* amorphous WO3, reaction W-O + HCl → W-Cl + H-O of one molecule with one W-O bond, at one 1.7 Å bond picked for a low transition state, with the attacked W bonded to 5 O, and the leaving O to 1 W: transition-state theory on r2SCAN+rVV10 (remark: not checked against measurements; a learned potential made the glass; other bonds change too; its cells are open ones, with large voids; rough, as the saddle's unstable mode wasn't resolved; the attacked bond doesn't fully break; no tunnelling or back reaction) log₁₀ A (pre-exponential factor A in s⁻¹, with zero-point correction, 25 °C) 12.5, log₁₀ A (pre-exponential factor A in s⁻¹, with zero-point correction, 400 °C) 11.9, log₁₀ A (pre-exponential factor A in s⁻¹, with zero-point correction, 900 °C) 11.8
* non-crystalline As₂Se₃, reaction As-Se + HF → As-F + H-Se of one molecule with one As-Se bond, at one 2.4 Å bond picked as typical, with the attacked As bonded to 3 Se, and the leaving Se to 2 As at an angle of 106° to the bond: transition-state theory on r2SCAN+rVV10 (remark: not checked against measurements; a learned potential made the glass; the highest of 2 saddles; a higher saddle may lie on the way; no tunnelling or back reaction) log₁₀ A (pre-exponential factor A in s⁻¹, with zero-point correction, 900 °C) 12.7
* non-crystalline GeO₂, reaction Ge-O + CH3OH → Ge-OCH3 + H-O of one molecule with one Ge-O bond, at one 1.74 Å bond picked as typical, with the attacked Ge bonded to 4 O, and the leaving O to 2 Ge at an angle of 126° to the bond: transition-state theory on r2SCAN+rVV10 (remark: not checked against measurements; a learned potential made the glass; other bonds change too; the highest of 2 saddles; includes the molecule's move from another atom, where it may react more easily; no tunnelling or back reaction) log₁₀ A (pre-exponential factor A in s⁻¹, with zero-point correction, 25 °C) 14.7, log10 rate coefficient (s⁻¹, molecule already at the bond, 400 °C) 3.1, log₁₀ A (pre-exponential factor A in s⁻¹, with zero-point correction, 400 °C) 13.6, log10 rate coefficient (s⁻¹, molecule already at the bond, 900 °C) 7.2, log₁₀ A (pre-exponential factor A in s⁻¹, with zero-point correction, 900 °C) 13.3
* a-SiC:H (42 at.% H, Si₄₀C₄₄H₆₀), reaction Si-Si + CH3OH → Si-OCH3 + H-Si of one molecule with one Si-Si bond, at one 2.38 Å bond picked as typical, with the attacked Si bonded to 3 C and 1 Si, and the leaving Si to 3 C and 1 Si at angles of 97°, 109° and 115° to the bond: transition-state theory on r2SCAN+rVV10 (remark: not checked against measurements; the glass is a bond-switching model; other bonds change too; no tunnelling or back reaction) log₁₀ A (pre-exponential factor A in s⁻¹, with zero-point correction, 900 °C) 11.2
* non-crystalline Nb₂O₅, reaction Nb-O + HF → Nb-F + H-O of one molecule with one Nb-O bond, at one 1.9 Å bond picked as typical, with the attacked Nb bonded to 6 O, and the leaving O to 3 Nb at angles of 106° and 131° to the bond: transition-state theory on r2SCAN+rVV10 (remark: not checked against measurements; a learned potential made the glass; other bonds change too; includes the molecule's move from another atom, where it may react more easily; the attacked bond doesn't fully break; no tunnelling or back reaction) log₁₀ A (pre-exponential factor A in s⁻¹, with zero-point correction, 25 °C) 13.3, log₁₀ A (pre-exponential factor A in s⁻¹, with zero-point correction, 400 °C) 12.8, log₁₀ A (pre-exponential factor A in s⁻¹, with zero-point correction, 900 °C) 12.6
* amorphous SiO_x (x = 1.75) in a supercell of composition Si₄₀O₇₀, reaction Si-O + HCl → Si-Cl + H-O of one molecule with one Si-O bond, at one 1.64 Å bond picked for a low product, with the attacked Si bonded to 3 O and 1 Si, and the leaving O to 2 Si at an angle of 139° to the bond: transition-state theory on r2SCAN+rVV10 (remark: not checked against measurements; the glass is a bond-switching model; rough, as the saddle's unstable mode wasn't resolved; no tunnelling or back reaction) log₁₀ A (pre-exponential factor A in s⁻¹, with zero-point correction, 25 °C) 12.5, log10 rate coefficient (s⁻¹, molecule already at the bond, 400 °C) 8.8, log10(r/s⁻¹) for the per-bond rate r at 400 °C and an equilibrium gas pressure of 1 bar -3.9, log₁₀ A (pre-exponential factor A in s⁻¹, with zero-point correction, 400 °C) 12.4, log10 rate coefficient (s⁻¹, molecule already at the bond, 900 °C) 10.2, log10(r/s⁻¹) for the per-bond rate r at 900 °C and an equilibrium gas pressure of 1 bar -0.1
* non-crystalline MgSiO₃, reaction Mg-O + H2 → Mg-H + H-O of one molecule with one Mg-O bond, at one 2.01 Å bond picked for a low transition state, with the attacked Mg bonded to 4 O, and the leaving O to 1 Si and 3 Mg at angles of 88°, 91° and 122° to the bond: transition-state theory on r2SCAN+rVV10 (remark: not checked against measurements; a learned potential made the glass; other bonds change too; rough, as the saddle's unstable mode wasn't resolved; a higher saddle may lie on the way; no tunnelling or back reaction) log₁₀ A (pre-exponential factor A in s⁻¹, with zero-point correction, 25 °C) 12.4, log₁₀ A (pre-exponential factor A in s⁻¹, with zero-point correction, 400 °C) 12.6, log₁₀ A (pre-exponential factor A in s⁻¹, with zero-point correction, 900 °C) 12.6
* amorphous SiO₂ with one OH group per six Si atoms (Si₃₆O₇₅H₆ model), reaction Si-OH + CH3OH → Si-OCH3 + H2O of one molecule with one Si-OH bond, at one 1.61 Å bond picked as typical, with the attacked Si bonded to 4 O, and the leaving O to 1 H and 1 Si at an angle of 123° to the bond: transition-state theory on r2SCAN+rVV10 (remark: not checked against measurements; the glass is a bond-switching model; other bonds change too; includes the molecule's move from another atom, where it may react more easily; no tunnelling or back reaction) log₁₀ A (pre-exponential factor A in s⁻¹, with zero-point correction, 25 °C) 14.3, log10 rate coefficient (s⁻¹, molecule already at the bond, 400 °C) 0.7, log₁₀ A (pre-exponential factor A in s⁻¹, with zero-point correction, 400 °C) 13.5, log10 rate coefficient (s⁻¹, molecule already at the bond, 900 °C) 6.0, log₁₀ A (pre-exponential factor A in s⁻¹, with zero-point correction, 900 °C) 13.3
* B/P co-doped amorphous silica (3 B and 2 P per 14 Si, Si₂₈B₆P₄O₇₅ supercell), reaction B-O + H2S → B-SH + H-O of one molecule with one B-O bond, at one 1.36 Å bond picked as typical, with the attacked B bonded to 3 O, and the leaving O to 1 B and 1 Si at an angle of 137° to the bond: transition-state theory on r2SCAN+rVV10 (remark: not checked against measurements; the glass is a bond-switching model; the attacked bond doesn't fully break; no tunnelling or back reaction) log₁₀ A (pre-exponential factor A in s⁻¹, with zero-point correction, 900 °C) 13.0
* Si-rich a-SiN:H with 13 at.% H (Si₅₂N₅₆H₁₆ model), reaction Si-H + H2 → Si-H + H2 of one molecule with one Si-H bond, at one 1.46 Å bond picked as typical, with the attacked Si bonded to 1 H, 2 N and 1 Si, and the leaving H to 1 Si: transition-state theory on r2SCAN+rVV10 (remark: not checked against measurements; the glass is a bond-switching model; other bonds change too; no tunnelling or back reaction) log₁₀ A (pre-exponential factor A in s⁻¹, with zero-point correction, 900 °C) 11.6
* borosilicate glass (BSG) with 4 B atoms per 15 Si atoms (Si₃₀B₈O₇₂ cell), reaction Si-O + HCl → Si-Cl + H-O of one molecule with one Si-O bond, at one 1.61 Å bond picked as typical, with the attacked Si bonded to 4 O, and the leaving O to 2 Si at an angle of 144° to the bond: transition-state theory on r2SCAN+rVV10 (remark: not checked against measurements; the glass is a bond-switching model; rough, as the saddle's unstable mode wasn't resolved; no tunnelling or back reaction) log₁₀ A (pre-exponential factor A in s⁻¹, with zero-point correction, 900 °C) 11.2
* non-crystalline SrTiO₃, reaction Ti-O + NH3 → Ti-NH2 + H-O of one molecule with one Ti-O bond, at one 1.78 Å bond picked as typical, with the attacked Ti bonded to 4 O, and the leaving O to 1 Ti and 3 Sr at angles of 99°, 108° and 133° to the bond: transition-state theory on r2SCAN+rVV10 (remark: not checked against measurements; a learned potential made the glass; other bonds change too; includes the molecule's move from another atom, where it may react more easily; the attacked bond doesn't fully break; no tunnelling or back reaction) log₁₀ A (pre-exponential factor A in s⁻¹, with zero-point correction, 25 °C) 15.2, log₁₀ A (pre-exponential factor A in s⁻¹, with zero-point correction, 400 °C) 14.1, log₁₀ A (pre-exponential factor A in s⁻¹, with zero-point correction, 900 °C) 13.8